Computed values

r2SCAN gives HfS4Sr2 (Pbam, orthorhombic) a net magnetic moment μ of 0.00 μB/atom.